Calculated properties

RhF₆(ads) on Al-precovered Rh(111) with an Al areal density of 11.9 × 10^14 cm⁻² (1.01 nm² cell) was studied in rev-vdW-DF2 (remark: it may split as it lands; the search may have missed a lower arrangement of the layer), where its shortest F–Al bond length between adsorbate and surface equals 1.71 Å and its maximum Rh–F bond distance in the adsorbate equals 2.21 Å.
Within HSE06 hybrid DFT, Zr on Al's site in Al2SbAs (P-4m2) (an ordered alloy, with the pure elements as reservoirs) (remark: a hybrid suits this metal reservoir poorly; not checked against measurements) is found to have a defect formation energy with EF halfway between the VBM and CBM of 0.83 eV, a most stable charge state with the Fermi level at midgap of 1 e, a formation energy at the VBM for charge state +1 of 0.16 eV and a formation energy at the VBM for charge state 0 of 1.09 eV.
the reaction HI* + O* → OH* + I* on Al/Cu-terminated θ-CuAl2(101) was studied in r2SCAN+rVV10//rev-vdW-DF2 (remark: not checked against measurements), where its energy change of the surface reaction, each species adsorbed on its own equals -1.28 eV.
Cd on Zr's site in monoclinic ZrO2 (P21/c) (net spin 1 μB at charge +1 and 0 μB at charge 0) was studied in HSE06 hybrid DFT (remark: the same atoms are lower as another defect; the host also self-traps holes; such energies were too low in their lab check), where its optical ionization energy (vertical) for hole detrapping from charge +1 equals 1.96 eV.
An O atom (neighbours Ga at 1.88 Å (which has 4 O), Ga at 2.01 Å (5 O), In at 2.13 Å (5 O), In at 2.45 Å (5 O); 3.39 Å from the defect) at an O vacancy (charge 0; the missing O was bonded to 1 In, 1 Ga and 2 Zn; nearest metals In at 1.7 Å, Zn at 1.9 Å, Zn at 2.2 Å, Ga at 2.6 Å and In at 3.6 Å) in amorphous phase of In-Ga-Zn-O with 3:2:1 cation stoichiometry was studied in r2SCAN with a full core hole (remark: such values missed their lab check; a learned potential made the glass; includes a lasting rearrangement of the glass), where its O K-edge XAS onset shift vs. the same atom in the defect-free structure equals -0.15 eV and its O K-edge absorption centroid shift relative to the same atom without the defect equals 0.19 eV.
Within r2SCAN+rVV10, a gain peak (mostly the rock of CH3 bonded to N) in the infrared difference spectrum (after less before, reacting groups only, field normal to the surface, 20 cm-1 line width) of the step Zn-O-H* + Hf(NMe2)4 → Zn-O-Hf(NMe2)3* + HNMe2 (earlier: ZnMe2 binds at O-H and loses Me as CH4, then H2O replaces the grafted group's Me with OH, releasing CH4) on α-cristobalite SiO2(101) with 4.9 single silanols per nm² (1.6 nm² cell) (remark: such values missed their lab check in r2SCAN+rVV10; the product may have lower forms) is found to have a harmonic vibrational wavenumber ν̃ of 1280 cm⁻¹.
a single P adatom on Ni(100) was studied in RPBE, where its shortest distance to an Ni atom at the most stable adsorption site equals 2.19 Å, its height above the topmost atom of the clean surface at the most stable adsorption site equals 1.28 Å, its Bader charge in the most favourable adsorption site equals -0.24 e and its adatom spin moment magnitude (Hirshfeld) at the preferred adsorption site equals 0.00 μ_B.
Hf on Al's site next to N on O's site in α-Al2O3 (R-3c) (in its lowest form at each charge) was studied in DD-r2SCAN (remark: not checked against measurements), where its acceptor ionization energy (-/0) equals 8.61 eV, its d(ET − EV)/dp, 0/-1 level equals 14 meV/GPa and its pressure coefficient of the depth of the (0/-1) charge transition level below the conduction band edge equals 37 meV/GPa.
Within HSE06 hybrid DFT, the (In_Hf + N_O) complex in monoclinic HfO₂ (No. 14) (charge +3, spin 1/2, on the O site with 3 Hf at a mean 2.08 Å, about C1 symmetry, nucleus: Hf with 7 O at 2.02 to 2.24 Å and 1 N at 2.58 Å, 2.58 Å from the atom with the most spin) is found to have a Voronoi spin population of the atom of 0.001 electrons and a d-projected spin magnetization within the atom's PAW sphere of -0.001 electrons.
europium-doped HfO₂ in the polar Pca2_1 phase, Eu on 12.5% of cation sites with compensating V_O on 3.12% of O sites (stress-free, one quasi-random Hf28Eu4O62 cell) was studied in r2SCAN+rVV10, where its mean Eu bond length equals 2.329 Å.
Within HSE06 ΔSCF on r2SCAN+rVV10 geometries, an O atom (in C4H10AlO; bonded to C and Al; accepting an H bond from O) of the adsorbed product of the step O-H* + AlMe2(OiPr) → O-AlMe(OiPr)* + CH4 on hydroxylated wurtzite ZnO(10-10) slab with surface densities of 3.0 terminal OH, 3.0 bridging OH and 3.0 H₂O per nm² (coverage 0.75 per nm²) (remark: not checked against measurements; the product may have lower forms) is found to have an O 1s binding energy shift relative to O bonded to C and Al in gas-phase AlMe2(OiPr) of -0.92 eV.
The (Al_Si + V_O) complex in sinoite (Si₂N₂O) (charge -1, C1 symmetry, local vibrational mode: the highest of 2, mostly of atoms other than the defect's Al, in a phonon gap) was studied in RPBE at r2SCAN's lattice (remark: its lab check passed, but had no case like this), where its ω_harm equals 852 cm⁻¹.
Ti migration by the vacancy mechanism in Ru2Al3 (I4/mmm) (on Al's site, paired with a vacancy of Al) was studied in RPBE on r2SCAN geometries (remark: the same calculation in r2SCAN missed its lab check; a lower, disordered structure isn't counted; an upper bound), where its Ea for diffusion at constant cv equals 0.86 eV.
Vacancy-mediated migration of bismuth in TaN (No. 187) (on N's site, paired with a vacancy of N, rich limits set by the pure elements or spontaneous vacancies, ignoring other compounds) was studied in optB86b-vdW on r2SCAN geometries (remark: the same calculation in r2SCAN missed its lab check; a structure wasn't relaxed in its final electronic state; diffusion in real samples may be far faster), where its Ea for diffusion, equilibrium cv, Ta-rich equals 6.12 eV and its Ea for diffusion, equilibrium cv, N-rich equals 8.79 eV.
An O atom (bonded to 3 Ga; 3.39 Å from the defect) at an O vacancy holding one H (charge +1; as H on metal; the missing O was bonded to 1 In and 2 Ga; nearest metals Ga at 1.7 Å, In at 2.2 Å, Ga at 2.8 Å, Ga at 3.0 Å and Ga at 3.3 Å) in amorphous oxide of In and Ga in the atomic ratio 1:5 was studied in LAK on r2SCAN geometries (remark: such values missed their lab check; a learned potential made the glass; includes a lasting rearrangement of the glass), where its nuclear quadrupole coupling constant C_Q of ¹⁷O equals 5.19 MHz.
The (O_C + Si_C) complex in 4H-SiC (No. 186) (4H polytype, charge +1, spin 1/2, on the hexagonal site of C and the quasi-cubic site of C, about Cs symmetry, nucleus: O with 3 Si at 1.78 to 1.81 Å, part of the defect, 2.7 Å from the atom with the most spin) was studied in r2SCAN on HSE06 geometries (remark: this charge is never the stable one; in a test radical the isotropic part was over 25% off the all-electron value), where its isotropic hyperfine interaction with the oxygen-17 nucleus equals -141 MHz and its axial component of the ¹⁷O hyperfine tensor, (A∥ − A_iso)/2 equals -9.01 MHz.
Within r2SCAN meta-GGA, an O atom (bonded to 3 In and 1 Zn; to 2 In, 1 Ga and 1 Zn without the defect; 3.72 Å from the defect) at interstitial H (charge +1; as a hydroxyl; nearest metals Zn at 2.4 Å, Zn at 2.5 Å, Zn at 2.7 Å, Zn at 2.8 Å and Ga at 3.1 Å) in amorphous phase of In-Ga-Zn-O with 3:1:2 cation stoichiometry (remark: such values missed their lab check; a learned potential made the glass) is found to have a nuclear quadrupole coupling constant C_Q of ¹⁷O of 3.37 MHz and an EFG asymmetry parameter η of 0.55.
CH₃CH₂O on Ru(0001) with 4.9 preadsorbed C₂H₅ per nm² (1.02 nm² cell) was studied in optB88-vdW//rev-vdW-DF2 (remark: the same calculation in rev-vdW-DF2 missed its lab check on clean surfaces; the layer has a lower arrangement that the search missed; the search may have missed a lower arrangement of the layer), where its formation energy (gas-phase references: CH₄, H₂O, H₂) equals 0.87 eV and its E_ads − E_ads(clean surface), positive if weaker equals 0.25 eV.
An ordered monolayer of the phosphonic acid C18H39O3P (R-PO(OH)2 → RPO3H* + H*, R = octadecyl, H* on a surface anion) on bare (10-10) surface of GaN was studied in r2SCAN+rVV10 on rev-vdW-DF2 geometries (remark: not checked against measurements; a small difference, which magnifies errors; at one density or more, protons moved, so the layer isn't quite the equation's product), where its grafting energy per additional molecule between grafting densities of 2.43 and 3.04 nm⁻² (negative = favourable) equals -7.3 eV and its grafting energy per additional molecule between grafting densities of 3.04 and 4.06 nm⁻² (negative = favourable) equals -3.3 eV.
Within r2SCAN+rVV10//rev-vdW-DF2, Ir(1,5-cyclooctadiene)* → Ir(cyclo[CCH₂CH₂CHCHCH₂CH₂CH])* + H* on the Ir(100) surface (cod: 1,5-cyclooctadiene) (remark: the same calculation in rev-vdW-DF2 missed its lab check) is found to have an intrinsic activation energy of the surface step, from the adsorbed reactant of 0.46 eV.
Within ωB97X-D3(BJ), the gas-phase protonolysis TS for Ta(CH₃)₃Cl₂ + HBr → Ta(CH₃)₃BrCl + HCl (singlet path) is found to have a length of the Ta-Cl bond being cleaved of 2.59 Å, a breaking-bond Ta-Cl MBO of 0.59, a length of the H-Br bond being cleaved of 1.67 Å, a breaking-bond H-Br MBO of 0.49, a length of the forming Ta–Br bond of 2.78 Å and a Mayer bond order (MBO) of the Ta–Br bond being formed of 0.52.
the aqueous conversion of [Zn(C7H4O3)(H2O)4] (octahedral, singlet, ligand bound by 1 carboxyl O and 1 phenolic O) to [Zn(C7H4O3)(H2O)3] (trigonal bipyramidal, singlet, ligand bound by 1 carboxyl O and 1 phenolic O) (balanced by liquid water; ligand, in any protonation state: salicylate) was studied in LC-ωPBE-D3(BJ)/SMD//B3LYP-D4 with no outer waters (remark: not checked against measurements), where its standard free energy change ΔG° at 25 °C equals -7.4 kJ mol⁻¹.
The (Ga_Si + Pt_Si) complex in c-Si (charge 0, spin 1/2, about Cs symmetry, nucleus: Si with 4 Si at 2.35 to 2.36 Å, 5.88 Å from the atom with the most spin, mean of 2 alike) was studied in r2SCAN on HSE06 geometries (remark: the isotropic part lacks core polarization), where its isotropic ²⁹Si hyperfine parameter A_iso equals -24.4 MHz and its anisotropic ²⁹Si hyperfine constant b (A∥ = a + 2b) equals -3.98 MHz.
Within LAK on r2SCAN geometries, an In atom (bonded to 6 O and 1 H; to 6 O without the defect; 1.98 Å from the defect) at interstitial H (charge -1; as H on metal; nearest metals In at 1.9 Å, In at 2.0 Å, In at 2.9 Å, Zn at 3.1 Å and Zn at 3.4 Å) in amorphous oxide of In and Zn in the atomic ratio 5:1 (remark: such values missed their lab check, which had only other elements; a learned potential made the glass; usually not the lowest form at this charge) is found to have a nuclear quadrupole interaction constant C_Q(¹¹⁵In) of -163 MHz.